rhombohedral HfCu$_{3}$Cs$_{2}$F$_{12}$ in R$\bar{3}$m by r2SCAN -> electron effective mass m* 3.70 m₀
K₂ZnSiO₄ in Pca2₁, orthorhombic by r2SCAN -> electron effective mass m* 0.45 m₀
rhombohedral Ga$_{4}$InSb$_{5}$ in R3m by r2SCAN+rVV10 -> electron effective mass m* 0.03 m₀
rhombohedral IrSc$_{3}$O$_{6}$ in R$\bar{3}$ by r2SCAN -> electron effective mass m* 3.80 m₀
orthorhombic LiI·H$_{2}$O in Pmma by r2SCAN+rVV10 -> electron effective mass m* 0.47 m₀
trigonal RuCdTeO$_{6}$ in P$\bar{3}$1c by r2SCAN -> electron effective mass m* 1.50 m₀
monoclinic In$_{4}$Bi$_{2}$S$_{9}$ in P2$_{1}$/m by r2SCAN+rVV10 -> electron effective mass m* 0.41 m₀
SrRh2P2 in P3221 by r2SCAN -> electron effective mass m* 0.49 m₀
orthorhombic Sr$_{5}$Si$_{2}$As$_{6}$ in Pbam by r2SCAN+rVV10 -> electron effective mass m* 0.24 m₀
cubic perovskite SnCsCl$_{3}$ by r2SCAN+rVV10 -> electron effective mass m* 0.33 m₀
monoclinic Ti$_{2}$ZnCaO$_{6}$ in C2/c by r2SCAN -> electron effective mass m* 3.70 m₀
triclinic PbHCl$_{3}$ in P$\bar{1}$ by r2SCAN+rVV10 -> electron effective mass m* 1.30 m₀
PbMn2O6 in P-31m by r2SCAN+U -> electron effective mass m* 0.84 m₀
C10H8CdN6S2 in Cmce by r2SCAN+rVV10 -> electron effective mass m* 2.60 m₀
cubic PaCs$_{2}$Br$_{6}$ in Fm$\bar{3}$m by r2SCAN+rVV10 -> electron effective mass m* 7.60 m₀
Hg2Ni2OF6 in Fd-3m by r2SCAN+U -> electron effective mass m* 0.44 m₀
Ba4CoNbO8 in Cmmm by r2SCAN+U -> electron effective mass m* 25.00 m₀
trigonal Au$_{7}$P$_{10}$I in P$\bar{3}$1m by r2SCAN -> electron effective mass m* 0.43 m₀
monoclinic ZnFe$_{2}$P$_{2}$O$_{8}$ in C2/c by r2SCAN+U -> electron effective mass m* 0.78 m₀
tetragonal SnZnP$_{2}$ in P$\bar{4}$m2 by r2SCAN -> electron effective mass m* 0.19 m₀
triclinic C$_{8}$H$_{10}$O$_{4}$ in P$\bar{1}$ by r2SCAN+rVV10 -> electron effective mass m* 2.00 m₀
GdPuO4 in I41/amd by r2SCAN -> electron effective mass m* 3.50 m₀
trigonal CdAt in P$\bar{3}$m1 by r2SCAN+rVV10 -> electron effective mass m* 0.13 m₀
orthorhombic Fe$_{2}$ScSi$_{2}$ in Pbcm by r2SCAN -> electron effective mass m* 2.60 m₀